- one Sr atom on a free-standing h-BN monolayer with a four-atom vacancy (one N atom plus its three nearest neighbors removed): RPBE on r2SCAN+rVV10 geometries (remark: not checked against measurements; leaving the opening costs more) trans-sheet penetration energy barrier measured from the as-landed position 0.00 eV, activation energy for penetration of the sheet from its lowest-energy site 0.07 eV
- one Na atom on a perfect, vacancy-free 1T-TiS2 ML sheet (freestanding): rev-vdW-DF2 on r2SCAN+rVV10 geometries (remark: not checked against measurements) trans-sheet penetration energy barrier measured from the as-landed position 4.30 eV
- one Fe atom on defect-free freestanding single-layer 1H-MoS2: RPBE on r2SCAN+rVV10 geometries (remark: not checked against measurements) trans-sheet penetration energy barrier measured from the as-landed position 2.48 eV
- one Li atom on a perfect, vacancy-free 1T-TiS2 ML sheet (freestanding): RPBE on r2SCAN+rVV10 geometries (remark: not checked against measurements) trans-sheet penetration energy barrier measured from the as-landed position 2.87 eV